First-principles data

Ge (space group Fd3̄m), titanium replacing germanium at the intrinsic stacking fault on the (111) plane, in the q = 0 charge state
functional: r2SCAN (VASP)
remark: not checked against measurements
segregation energy at the site closest to the fault plane (negative = bound): -0.177 eV
change in fault energy per 1% of sites, estimated for a dilute random solid solution: -7.5 mJ/m²

Al₂O₃(0001) (α phase, clean surface), intact adsorbed CoCp(CO)2, θ = 0.73 nm⁻²
functional: r2SCAN on r2SCAN+rVV10 geometries
vacuum level with the adsorbate relative to that of the adsorbate-free surface: -0.90 eV

the aqueous cleavage of the Si-Br bond of Si(SiH3)3-Br (a cluster model of silicon after a halogen's etch) by water (helped by HF), 3 further explicit waters, etchant at 1 mol/L, associative path
functional: LC-ωPBE-D3(BJ)/SMD//B3LYP-D4
remark: this method missed its lab check; rough, as its top isn't a saddle
Gibbs free energy of activation ΔG‡ at 25 °C for the greatest climb from the reactants or any previously reached minimum (whether or not on the path): 42.0 kJ mol⁻¹
log10 of the reaction rate per bond in 1/s from the Eyring equation at 25 °C with 1 M etchant: 5.4

gallium zinc oxide (amorphous, 1 Ga per 2 Zn), Ga atom (bonded to 5 O; 2.57 Å from the defect) at interstitial H (charge -1; as a hydroxyl; nearest metals Ga at 2.3 Å, Ga at 2.5 Å, Ga at 2.6 Å, Zn at 3.1 Å and Zn at 3.1 Å)
functional: r2SCAN
remark: such values missed their lab check; a learned potential made the glass; metals trap two of the electrons, and in HSE06 such forms are almost never as stable as charge +1
⁷¹Ga C_Q: 12.6 MHz
asymmetry parameter η of the electric field gradient tensor: 0.65

a 2-atom Pt cluster on Mo(110), lowest form found, unreacted with the surface
functional: RPBE
remark: the same calculation in r2SCAN+rVV10 missed its lab check
energy gain per atom on clustering of isolated adatoms (positive if clustering is favorable): -0.02 eV
ΔE for detaching one adatom to infinite separation on the surface: -0.03 eV
energy per atom above the bulk-metal reference: -0.85 eV
per-atom atomization energy of the supported cluster, to free atoms and the bare surface: 5.68 eV

bare NiAl(110), C atom (bonded to 3 H and N; one of 2 alike) of intact adsorbed HNMe2, coverage 1.08 per nm²
functional: r2SCAN on r2SCAN+rVV10 geometries
Bader charge on C in the ground state: 0.27 e

Si, Sn–vacancy pair (Sn_Si–V_Si), charge -1, spin 1/2, about C2h symmetry, nucleus: Sn with 6 Si at 2.81 to 2.84 Å, part of the defect, 2.84 Å from the atom with the most spin
functional: HSE06
remark: sensitive to the k-mesh
spin density integrated over the atom's Voronoi cell: -0.010 electrons
PAW-sphere s spin population of the atom: -0.010 electrons
integrated p spin density inside the atomic PAW sphere: -0.031 electrons
d contribution to the site's PAW-sphere spin magnetisation: 0.027 electrons
f-electron spin density integrated over the atomic PAW sphere: 0.001 electrons

gaseous HfF3Cl⁺, doublet, cation of: chlorotrifluorohafnium
functional: ωB97X-D3(BJ)
zero point energy (ZPE): 0.182 eV
lowest harmonic vibrational wavenumber: 53 cm-1
highest harmonic frequency: 726 cm-1

MeCHO adsorbed on α-cristobalite SiO2(101) with 4.9 single silanols per nm², not dissociated, surface concentration 0.61E14 cm-2
functional: r2SCAN+rVV10
remark: at best metastable, as a reacted form is lower in r2SCAN+rVV10
adsorbate net charge from Bader analysis: 0.04 e
shift in the local vacuum level above the surface upon adsorption: -0.43 eV

clean (110) surface of tungsten, N atom (in C6H18N3Ti; bonded to 2 C and Ti) of the adsorbed product of the step Ti(NMe2)4 → Ti(NMe2)3* + NMe2*, θ = 0.88 nm⁻²
functional: RPBE ΔSCF on r2SCAN+rVV10 geometries
remark: its lab check passed, but had no case like this; the product may have lower forms
nitrogen 1s electron binding energy below the Fermi level after calibration against a single experimental peak: 397.77 eV

gaseous SnBrI2, name: bromodiiodotin
functional: ωB97M-V without VV10//ωB97X-D3(BJ)
remark: not checked against measurements
mean static electronic polarizability volume α′: 21.1 Å3

Mg-Sn co-doped wurtzite AlN with 16.7% Mg and 16.7% Sn on the cation sites, 0 GPa, Al₃₂Mg₈Sn₈N₄₈ quasirandom supercell, single configuration
functional: PBEsol
ε_⊥(0) relative to c at fixed strain: 9.35
κ_33 (static, fixed strain): 11.04

non-crystalline Zr₄₁Si₁₁N₄₈, nspin = 1
functional: r2SCAN
remark: not checked against measurements; a learned potential made the glass
mass per unit volume: 5.44 g cm⁻³
density of states at the Fermi level: 0.15 states/(eV atom)

Al₈Mo₃ (space group C2/m)
functional: TASK
remark: not checked against measurements; it has a gap in HSE06, so may be no metal
resistivity–mean free path product ρλ, xx component along a, constant-λ approximation: 449 ×10⁻¹⁶ Ω m²
ρλ product (constant mean free path), yy, along b: 765 ×10⁻¹⁶ Ω m²
zz component of the ρλ product, constant mean free path approximation: 457 ×10⁻¹⁶ Ω m²
(ρλ)_xz, constant mean free path: -47.4 ×10⁻¹⁶ Ω m²
(ρ₀λ)_avg, average over transport directions, constant mean free path: 520 ×10⁻¹⁶ Ω m²

zinc-blende AlAs (space group F-43m), F on As's site, neutral, F relaxed off the site, like an interstitial beside a vacancy
functional: HSE06 (partly with r2SCAN force constants) + T-matrix and Boltzmann transport
remark: the same calculation in r2SCAN missed its lab check
lattice heat conductivity for 1 × 10¹⁷ defects per cubic centimetre at 300 K: 99.6 W/mK
phononic thermal conductivity at 300 K with 1 × 10¹⁸ defects per cubic centimeter: 95.5 W/mK
phonon thermal conductivity at 300 K and a defect density of 1 × 10¹⁹ cm⁻³: 71.4 W/mK
phononic thermal conductivity at 300 K with 1 × 10²⁰ defects per cubic centimeter: 30.3 W/mK
phonon heat conductivity for 1 × 10²¹ defects per cubic centimeter at 300 K: 10.2 W/mK

bare copper(111), reaction RuO4 → RuO3* + O* at a full inhibitor layer of pyridine (bound by pyridine → C5H4N* + ½ H2; 4.7 per nm²), less one molecule per cell,, in-plane cell area 1.48 nm², pressure of the gas 10 Pa
functional: transition-state theory on rev-vdW-DF2//r2SCAN+rVV10
remark: not checked against measurements; the product can fall back, so it assumes a further step that takes 1 s; with estimated vibrations
log10 of the site-normalised net rate (s⁻¹) at 150 °C, parallel reactions not considered: -3.8
log10 of the site-normalised net rate (s⁻¹) at 250 °C, parallel reactions not considered: -2.9
log10 of the site-normalised net rate (s⁻¹) at 350 °C, parallel reactions not considered: -2.3